Simulation summary

[HSE06] cubic perovskite caesium calcium chloride (Pm-3m): mean atomic volume = 32.2 Å^3/atom
[r2SCAN] L12 VNi3: incompressibility = 224 GPa
[r2SCAN] LiCu2P2 (I4/mmm): formation energy per atom = -0.39 eV per atom
[r2SCAN] Hf2Ni2GeSi (P2_1/m): mean atomic volume = 14.8 Å^3/atom